{"compound": "InGaZnO4 in the amorphous phase", "system": "O atom (bonded to 1 In, 1 Ga and 1 Zn; 3.99 Å from the defect) at interstitial H (charge +1; as a hydroxyl; nearest metals In at 2.6 Å, Ga at 2.7 Å, Zn at 2.7 Å, Zn at 2.8 Å and Ga at 3.0 Å)", "method": "DFT-r2SCAN", "remark": "not checked against measurements; a learned potential made the glass; without the cell's charged background, about 0.2 eV higher per unit of positive charge; with the core hole its sign may differ", "O 1s BE shift (initial state only) vs. mean O BE of the defect-free film [eV]": -0.12, "initial-state ΔBE(O 1s) vs. the same atom without the defect [eV]": 0.16}